First-principles data

r2SCAN on r2SCAN+rVV10 geometries predicts that a Cl atom (bonded to Nb; Cl-Nb 2.44 Å) of intact adsorbed NbCl5 on pristine α-Al$_{2}$O$_{3}$(0001) (areal coverage of 0.73 per square nanometer) (remark: at best metastable, as a reacted form is lower) has a Bader charge of Cl (ground state) of -0.50 e.

r2SCAN on r2SCAN+rVV10 geometries gives a Cl atom (bonded to 3 Ta of the surface; one of 3 alike) of reacted SiCl4 (split into ClSi (on Ta) and 3 × Cl (on Ta)) on bare Ta(110) (coverage 0.81 per nm²) (remark: other products may be lower) a Bader charge of Cl (ground state) of -0.70 e, a Bader charge of Cl (with the core hole, counting its charge) of -0.15 e, an adsorbate's gain of Bader electrons with the core hole (which overstates the charge transfer) of 0.53 and a range of the initial-state Cl 2p3/2 shifts over the like atoms (highest less lowest) of 0.13 eV.